Ni2AlSi (Fm-3m) by r²SCAN -> mismatch between the occupied parts of the Ni d band and the palladium d band 0.40 eV
BaCr<sub>3</sub>O<sub>6</sub> (C2/m, monoclinic) by PBE+U -> volume per atom 14.2 Å³/atom
CrRuCl6 (P-31m), double counting: following, kelvin: 600 by PBEsol+DMFT at 600 K -> magnetic-ion share of the DOS at whichever edge of that gap has the smaller share 72 %
CsCaI<sub>2</sub>Cl (P4/mmm, tetragonal) by r2SCAN+rVV10 -> density ρ 3.79 g/cm^3, formation energy with respect to competing phases 28 meV atom⁻¹, cohesive energy E<sub>c</sub> 3.55 eV per atom
Sc<sub>4</sub>Zr<sub>3</sub>S<sub>12</sub> (P2/m, monoclinic) by r²SCAN -> density ρ 3.24 g/cm^3, formation energy with respect to competing phases 16 meV atom⁻¹, cohesive energy E<sub>c</sub> 5.60 eV per atom
Cs3Sn2HO3 (P-3m1), start: HSE06 by G₀W₀@HSE06 -> minimum direct G0W0 band gap (HSE06 starting point) 3.28 eV, E<sub>g</sub>^dir − E<sub>g</sub> (HSE06+G0W0) 0.00 eV
KAgSe (P4/nmm, tetragonal) by vdW-DF-cx -> formation enthalpy -0.66 eV per atom
NiAs-type MgTe (P63/mmc) by r2SCAN+rVV10 -> formation enthalpy -1.01 eV per atom [experiment: MgTe (phase not stated): formation enthalpy = -50 kcal/mol, or -1.08 eV/atom (298 K)]
CsCa<sub>3</sub>I<sub>6</sub> (P-1, triclinic) by r2SCAN+rVV10 -> volume per atom 42.8 Å³/atom
beta-SbO2 (C2/c) by r2SCAN+rVV10 -> formation enthalpy -1.57 eV per atom [experiment: Sb2O4 (phase not stated): formation enthalpy = -907.5 kJ/mol (298 K)]
Cu<sub>2</sub>ZnSiTe<sub>4</sub> (I-4, tetragonal) by r2SCANh -> theoretical lowest direct bandgap 1.51 eV, density ρ 5.72 g/cm^3 [experiment: Cu2ZnSiTe4 (stannite, I-42m): band gap = 1.47 eV (300 K, direct), density = 5.77 g/cm³ (300 K, X-ray)]
InOCl (Pmmn, orthorhombic) by vdW-DF3-opt2 -> density ρ 4.70 g/cm^3, formation energy with respect to competing phases -4 meV atom⁻¹ [experiment: density = 4.64 g/cm³]